Computed values

Compound; Space group; Functional; Result
K2CoBr2Cl4; C2/m, #12; r2SCAN+U+rVV10; "mean atoms-in-molecules (AIM) charge on K 0.88 e; mean atoms-in-molecules (AIM) charge on Co 1.22 e; mean atoms-in-molecules (AIM) charge on Br -0.40 e; mean atoms-in-molecules (AIM) charge on Cl -0.54 e"
AcAlSeO6; P312, #149; r2SCAN; formation enthalpy -2.4 eV atom⁻¹
Mg8Ag6In intermetallic; R-3, #148; r2SCAN; "bare plasma frequency ω_pl 5.39 eV; √⟨v_F²⟩ 7.73 ×10⁵ m/s; figure of merit ρ_0λ 14.1 ×10⁻¹⁶ Ω m²; lowest free-carrier plasma energy 5.38 eV; ω_p,max 5.42 eV; ρλ along the most favorable axis 13.4 ×10⁻¹⁶ Ω m²"
NpFeCoP2; I-4m2; r2SCAN; "absolute local spin moment on Np including SOC 3.47 μB; absolute local spin moment on Fe including SOC 0.28 μB; absolute local spin moment on Co including SOC 0.22 μB"
potassium yttrium neptunium selenide K2YNpSe4; P2/m, #10; r2SCAN+rVV10; "electron effective mass along b 0.35 m0; effective mass m_n* for electrons 7° away from the a axis 0.57 m0; electron effective mass at 7° from the normal to the ab plane 0.77 m0"
Cs2SnI2Cl4; I4/mmm, #139; r2SCAN+rVV10; "main component V_zz of the EFG tensor at Cs 2.21 ×10²¹ V/m²; asymmetry parameter of the electric field gradient at Cs 0.00; magnitude of the Cs quadrupole coupling constant 0.183 MHz; highest nuclear quadrupole resonance frequency of cesium 0.039 MHz; main component V_zz of the EFG tensor at Sn -3.23 ×10²¹ V/m²; asymmetry parameter of the electric field gradient at Sn 0.00"
BaSn2Bi; Cmcm; r2SCAN+rVV10; "average Bader volume per Ba atom 29.8 Å^3; average Bader volume per Sn atom 34.4 Å^3; average Bader volume per Bi atom 38.9 Å^3"
lanthanum nickel carbide La2Ni5C3; P4/mbm, #127; r2SCAN; "ε_2^inter(3 eV) 11; ε_2^inter(5 eV) 7.0"
YIrGa6 intermetallic; P4/mmm, #123; r2SCAN; "average Bader volume per Y atom 17.3 Å^3; average Bader volume per Ir atom 22.9 Å^3; average Bader volume per Ga atom 17.6 Å^3"
mercury scandium selenide HgSc2Se4; Fd-3m, #227; r2SCAN+rVV10; formation enthalpy -1.5 eV atom⁻¹
Y3Ag2Al4 intermetallic; C2/m, #12; r2SCAN; "number of 4d electrons per yttrium atom in filled states 2.1; normalized first moment of the occupied Y 4d projected density of states about E_F -2.16 eV; number of 4d electrons per silver atom in filled states 9.7; normalized first moment of the occupied Ag 4d projected density of states about E_F -5.46 eV; number of 3p electrons per aluminum atom in filled states 2.4; normalized first moment of the occupied Al 3p projected density of states about E_F -2.47 eV"
C4H10Cl2CuN2O4; C2/c, #15; r2SCAN+rVV10; "number of 2p electrons per carbon atom in filled states 2.3; normalized first moment of the occupied C 2p projected density of states about the VBM -5.97 eV; number of 2p electrons per oxygen atom in filled states 4.9; normalized first moment of the occupied O 2p projected density of states about the VBM -4.13 eV; number of 3p electrons per chlorine atom in filled states 5.6; normalized first moment of the occupied Cl 3p projected density of states about the VBM -1.66 eV"